DFT results

LiMn<sub>4</sub>Ge<sub>3</sub>Te<sub>8</sub> (P4mm, tetragonal) by r²SCAN -> V/N 29.0 Å³/atom
K<sub>2</sub>BiTaO<sub>6</sub> (Fm-3m, cubic) by HSE06 -> V/N 13.4 Å³/atom
Y<sub>8</sub>N<sub>7</sub> (Fm-3m, cubic) by r²SCAN -> V/N 15.8 Å³/atom
Cs3AgZnGaSb3 (P-62c) by HSE06+D3 -> V/N 35.0 Å³/atom